DFT results

Ni2InSb (Pmn2_1, orthorhombic), under uniaxial strain of -3% in the [010] direction | PBEsol | longest Sb bond length in the first coordination shell 2.596 Å | mean strain normal to the load axis 2.007 %
LiBiGe2O6 (P4/mmm, tetragonal), at 9 GPa | PBE | calculated minimum direct band gap 2.302 eV
CdGa2GeN4 (I-4, tetragonal), (001) biaxial strain, ε = -1.5% | PBEsol | length of lattice vector a 4.523 Å | lattice constant c 9.394 Å | mass density 6.577 g/cm3 | nearest-neighbor distance averaged over all atoms 1.934 Å | d_min(Ge–first shell) 1.878 Å | longest Ge bond length in the first coordination shell 1.878 Å
WSSe, 2D slab, biaxial strain ε∥ = +1% | PBE (remark: doubtful) | electron affinity 4.26 eV
GeSi4C4Sn (Imm2), +2% biaxial strain in the (001) plane | GFN1-xTB (tight binding) | mean density of states in a window of roughly ±0.2 eV centred on EF 0.181 states/eV per atom | strain energy Es 8.320 meV atom⁻¹ | average in-plane stress (σxx + σyy)/2 (tensile > 0) 4.935 GPa
Na3CuO3 (P42/mnm), +0.75% biaxial strain in the (110) plane | SevenNet-0 (machine-learned potential) | strain energy Es 0.527 meV atom⁻¹ | average in-plane stress (σxx + σyy)/2 (tensile > 0) 0.806 GPa
B2 W0.5Mo0.5 | EAM (force field) | energy per atom referenced to the P21/m structure 12.05 meV atom⁻¹
TiSeTe, 2D slab | PBEsol | length of lattice vector a 3.564 Å | nearest-neighbor distance averaged over all atoms 2.596 Å | vertical distance between the top and bottom atoms 3.292 Å
Sr2ZrRuO6 (I4/m, tetragonal), under uniaxial strain of +1% in the [100] direction | PBE | mean density of states in a window of roughly ±0.2 eV centred on EF 0.273 states/eV per atom | spin polarization P close to the Fermi level -99.07 % | largest single-site spin moment (m_max) 1.093 μ_B | strain energy Es 0.719 meV atom⁻¹ | stress along the uniaxial loading direction (positive for tension) 1.775 GPa
ordered Sn0.5Ge0.25Si0.25 (P-4m2, tetragonal), at 4.5 GPa | PBE+D3 | lowest zone-center optical phonon frequency (negative if imaginary) 44.21 cm⁻¹
ScTaO4 (P21), +4.5% biaxial strain in the (100) plane | GW (G0W0 from PBE) | calculated band-gap energy 4.30 eV
PbGeI4 (C2/m, monoclinic) | GW (G0W0 from PBE) | calculated minimum direct band gap 1.982 eV